Computed values

WNbSe2Te2 [No. 156], neutral Nb-site vacancy, 24-atom cell, from the pure elements; optB88-vdW (remark: doubtful: it includes the strain energy of another functional's geometry); formation energy 2.38 eV
WMoO6 [Pc], neutral O vacancy (site 1 of 6), 32-atom cell, from the pure elements; DFT-r2SCAN; formation energy 4.35 eV
WNbS2Se2 [No. 187], neutral Se-site vacancy, 24-atom cell, from the pure elements; PET-OMAD-S (machine-learned potential) (remark: doubtful: it includes the strain energy of another functional's geometry); formation energy 2.41 eV
ordered NbAs0.5P0.5 [No. 44], neutral Nb-site vacancy (next to 4 As and 2 P), under +2% of biaxial strain in the (001) plane ({001} on the underlying tetragonal axes), 36-atom cell, from the pure elements; DFT-r2SCAN; formation energy 4.06 eV
ordered Si0.5Ge2.5N4 [No. 82], neutral O in an interstitial position, 28-atom cell, from the pure elements; DFT-PBEsol (remark: doubtful: it includes the strain energy of another functional's geometry); formation energy 1.20 eV
zinc-blende boron monophosphide [No. 216], neutral Li in an interstitial position, 54-atom cell, P-rich; PET-OMat-S (machine-learned potential); formation energy 0.95 eV
GeSiN2O [No. 4], neutral Li in an interstitial position, 30-atom cell, from the pure elements; DFT-PBE (remark: doubtful: it includes the strain energy of another functional's geometry); formation energy 0.47 eV
ReO3-type aluminum trifluoride, neutral Al-site vacancy, 32-atom cell, Al-rich; DFT-r2SCAN (remark: doubtful: it includes the strain energy of another functional's geometry); formation energy 19.67 eV
chalcopyrite BeSiAs2 [No. 122], neutral As-site vacancy, 32-atom cell, from the pure elements; r²SCAN+D3(BJ) (remark: doubtful: it includes the strain energy of another functional's geometry); formation energy 3.46 eV
ordered Cd0.2Zn0.8O [No. 8], neutral Zn-site vacancy (site 2 of 4), 30-atom cell, from the pure elements; DFT-PBEsol; formation energy 5.46 eV
SiC4 [R3m], neutral C vacancy (site 7 of 8), 40-atom cell, Si-rich; DFT (LDA) (remark: doubtful: it includes the strain energy of another functional's geometry); formation energy 2.38 eV
C15 HfZn2 [No. 227], neutral Hf-site vacancy, 24-atom cell, Zn-rich; MACE-MPA-0 (machine-learned potential); formation energy 1.24 eV
MnFe3F8 (manganese iron fluoride) [No. 65], neutral F-site vacancy (site 1 of 3), 24-atom cell, from the pure elements; DFT-PBEsol (remark: not the ground state; doubtful); formation energy 4.36 eV
Bi5SbTe6 [No. 156], neutral Te-site vacancy (site 6 of 6), 36-atom cell, from the pure elements; revPBE+D3(BJ) (remark: doubtful: it includes the strain energy of another functional's geometry); formation energy 2.33 eV
ordered Sr0.5Ca0.5CO3 [No. 26], neutral Ca-site vacancy, 40-atom cell, from the pure elements; r²SCAN+rVV10 (remark: doubtful: it includes the strain energy of another functional's geometry); formation energy 10.26 eV
LaIrSi3 (lanthanum iridium silicide) [No. 107], neutral Ir-on-Si antisite (5-fold site), 25-atom cell, from the pure elements; DFT-PBEsol; formation energy -0.06 eV
InGaAl4N6 [Cm], neutral Al vacancy (site 4 of 4), 36-atom cell, from the pure elements; MACE-MPA-0 (machine-learned potential); formation energy 8.17 eV
skutterudite-type nickel triphosphide, neutral P-site vacancy, 32-atom cell, Ni-rich; MACE-MPA-0 (machine-learned potential); formation energy 1.15 eV
Cu [I4/mmm], neutral Cu interstitial, under -0.8% of biaxial strain in the (001) plane, 27-atom cell, from the pure elements; DFT-PBEsol (remark: doubtful: it includes the strain energy of another functional's geometry); formation energy 3.84 eV
ordered GaAs0.5P0.5 [No. 115], neutral P-on-As antisite, 32-atom cell, from the pure elements; PET-OMat-S (machine-learned potential); formation energy -0.18 eV
elemental silicon-XII, neutral monovacancy (site 1 of 2), 32-atom cell, from the pure elements; WC; formation energy 2.56 eV
ordered ZnS0.5Se0.5 [No. 160], neutral H in an interstitial position, 28-atom cell, from the pure elements; DFT-PBE; formation energy 2.07 eV
RbKSn2O3 [R-3m], neutral O vacancy, under +1% of biaxial strain in the (0001) plane (on the ordered crystal's own axes), 28-atom cell, from the pure elements; MACE-MPA-0 (machine-learned potential); formation energy 3.91 eV
HfSnO4 (hafnium tin oxide) [No. 65], neutral O-site vacancy (next to 1 Hf and 2 Sn), under +1.6% of biaxial strain in the (100) plane ({110} on the underlying tetragonal axes), 24-atom cell, from the pure elements; DFT (LDA) (remark: doubtful: it includes the strain energy of another functional's geometry); formation energy 4.82 eV